Simulation summary

RPBE run on WSSe (R3m), sheet, 1 layer (remark: doubtful: it includes the strain energy of another functional's geometry) finished: enthalpy of formation = -0.59 eV/atom